Calculated properties

crystal & symmetry & system & functional & strain energy per atom [meV per atom] & mean in-plane stress σ$_{∥}$ (positive = tensile) [GPa] \\
\hline
monoclinic SnSb$_{2}$O$_{6}$ & #15 & under biaxial strain of -0.8% in the (001) plane & GGA-PBEsol & 1.314 & -1.780 \\